Crystal & Case & Functional & Remark & Initial-state In 1s binding-energy shift (relative to its element's mean in the defect-free film) [eV] & Initial-state In 1s binding-energy shift (relative to the same atom without the defect) [eV] \\
\hline
amorphous InGaZnO4 & In atom (bonded to 6 O; 2.71 Å from the defect) at interstitial H (charge +1; as a hydroxyl; nearest metals Zn at 2.4 Å, In at 2.7 Å, In at 2.9 Å, Zn at 2.9 Å and In at 2.9 Å) & DFT (r2SCAN) & not checked against measurements; a learned potential made the glass; includes a lasting rearrangement of the glass; without the cell's charged background, about 0.2 eV higher per unit of positive charge; with the core hole its sign may differ & -0.09 & 0.03 \\